formula & symmetry & system & functional & remark & result \\
\hline
orthorhombic V₂ZnO₆ & #60 & N-for-O substitution (N_O), on the 8d position, fractional coordinates 0.08, 0.12, 0.6 & r2SCAN with HSE06 band edges & further charges may be stable & emission width at 300 K (electron capture at charge 0) 0.60 eV \\
triclinic W₂Li₂O₇ & #2 & Zn-for-Li substitution (ZnLi), 2i site at (0.14, 0.5, 0.77) & r2SCAN with HSE06 band edges & further charges may be stable & emission width at 300 K (hole capture at charge 0) 0.70 eV \\